First-principles data

At the rev-vdW-DF2 level, CHCHCCHCCH adsorbed on Ir(100) shows a shortest C-Ir distance (adsorbate C, surface Ir) of 2.00 Å and a longest C-C bond length in the adsorbate of 1.50 Å.
At the rev-vdW-DF2 level, CH₃/IrSi(011) (b < a < c setting, Si-terminated) with 5.1 F/nm² preadsorbed (surface cell area 1.57 nm²) shows a shortest C-Ir distance (adsorbate C, surface Ir) of 2.18 Å and a longest carbon-hydrogen bond length in the adsorbate of 1.10 Å.